Computed values

Formula  Space group  System  Theory  Remark  Result
β-N$_4$Si$_3$  P6$_3$/m  Ag$_\text{i}$, total magnetic moment 0 μB for q = -1 and 1 μB for q = -2  DFT (r2SCAN)  one charge is never the lowest (negative U); one vibration describes it poorly; such values missed their lab check  Huang–Rhys factor S for relaxation in charge state -1 from the geometry of charge state -2 37; effective phonon energy ħΩ in charge state -1, along the -1/-2 configuration coordinate 37 meV; effective phonon energy ħΩ in charge state -2, along the -1/-2 configuration coordinate 44 meV; emission FWHM at 0 K for hole capture in charge state -2 0.44 eV
α-quartz O$_2$Si  -  Br$_\text{O}$, total magnetic moment 0 μB for q = +1 and 1 μB for q = 0  DFT (r2SCAN)  one vibration describes it poorly; from an extrapolated curve; such values missed their lab check  Huang–Rhys factor S for relaxation in charge state 0 from the geometry of charge state +1 80
monoclinic HfO$_2$  -  Ru$_\text{Hf}$, net magnetization 1 μB (q = -3), 0 μB (q = -4), metastable geometry for q = -3  DD-r2SCAN  one charge is never the lowest (negative U); a lower electronic state was found; one vibration describes it poorly; such values missed their lab check  Huang–Rhys factor S for relaxation in charge state -3 from the geometry of charge state -4 65; effective phonon energy ħΩ in charge state -3, along the -3/-4 configuration coordinate 25 meV; Huang–Rhys factor S for relaxation in charge state -4 from the geometry of charge state -3 68; effective phonon energy ħΩ in charge state -4, along the -3/-4 configuration coordinate 25 meV
GaInO$_4$Zn  P2/m  Se$_\text{O}$, cation-ordered model, O sublattice site surrounded by 1 Ga + 3 In at 2.15 Å on average, spin moment 0 μB at charge +6 and 1 μB at charge +5, higher-energy local minimum at charge +6  hybrid DFT (HSE06)  it has rearranged away from the named sites; the same atoms are lower as another defect; a lower electronic state was found; one charge is never the lowest (negative U); an unsure charge correction; one vibration describes it poorly; from an extrapolated curve; such values missed their lab check  Huang–Rhys factor S for relaxation in charge state +5 from the geometry of charge state +6 87